First-principles data

InTi3S6 [C2/m] was studied in r2SCAN+rVV10, where its atomic volume equals 20.6 A^3/atom.
Within r²SCAN, Pd4Pb [R-3m] is found to have an atomic volume of 16.5 A^3/atom.